Simulation summary

ωB97X-D3(BJ) gives gaseous ZnEt2(NCMe)⁺ (doublet, cation of: (acetonitrile)diethylzinc) a highest Hirshfeld spin population on one ethyl ligand of 0.72 and a Hirshfeld spin population on the acetonitrile ligand of 0.01.
optB88-vdW//rev-vdW-DF2 predicts that PH3 adsorbed on Al-terminated RuAl(100) (remark: the same calculation in rev-vdW-DF2 missed its lab check on binding energies) has a ΔG of adsorption at 200 °C and a pressure of 10 Pa, harmonic adsorbate model of 0.56 eV, a ΔG of adsorption at 300 °C and a pressure of 10 Pa, harmonic adsorbate model of 0.82 eV and a ΔG of adsorption at 400 °C and a pressure of 10 Pa, harmonic adsorbate model of 1.07 eV.